DFT results

At the r2SCAN on HSE06 geometries level, the (H$_{\mathrm{i}}$–N$_{\mathrm{O}}$) defect complex in polar orthorhombic HfO$_{2}$ (#29) (charge +1, spin 1/2, on the O site with 3 Hf at a mean 2.10 Å, about C1 symmetry) (remark: this charge is never the stable one; the electron may be partly the host's own) shows a net spin on all the H atoms of 0.03 electrons, a net spin on all the Hf atoms of 0.01 electrons, a net spin on all the N atoms of 0.60 electrons and a net spin on all the O atoms of 0.37 electrons.

According to HSE06, the (H$_{\mathrm{i}}$–Mg$_{\mathrm{Hf}}$) defect complex in HfZrO$_{4}$ (#7) (polar orthorhombic phase, Hf and Zr in alternate (001) planes, charge 0, spin 1/2, about C1 symmetry) (remark: this charge is never the stable one) has a net spin on all the H atoms of 0.00 electrons, a net spin on all the Hf atoms of -0.01 electrons, a net spin on all the Mg atoms of -0.01 electrons, a net spin on all the O atoms of 1.03 electrons and a net spin on all the Zr atoms of -0.02 electrons.

At the HSE06 level, Y on Zr's site next to interstitial H in ZrSiO4 (I41/amd) (charge -1, spin 1/2, about C1 symmetry) (remark: this charge is never the stable one) shows a net spin on all the H atoms of 0.02 electrons, a net spin on all the O atoms of 0.21 electrons, a net spin on all the Si atoms of 0.02 electrons, a net spin on all the Y atoms of 0.00 electrons and a net spin on all the Zr atoms of 0.75 electrons.

At the HSE06 level, the (H$_{\mathrm{i}}$–Sc$_{\mathrm{Zr}}$) defect complex in monoclinic ZrO$_{2}$ (charge -1, spin 1/2, about C1 symmetry) (remark: this charge is never the stable one) shows a net spin on all the H atoms of 0.06 electrons, a net spin on all the O atoms of 0.27 electrons, a net spin on all the Sc atoms of 0.01 electrons and a net spin on all the Zr atoms of 0.67 electrons.

At the HSE06 level, the (H$_{\mathrm{i}}$–Se$_{\mathrm{Si}}$) defect complex in c-Si (charge 0, spin 1/2, about C3v symmetry) (remark: the cell is far too small for this state) shows a net spin on all the H atoms of 0.00 electrons, a net spin on all the Se atoms of 0.04 electrons and a net spin on all the Si atoms of 0.95 electrons.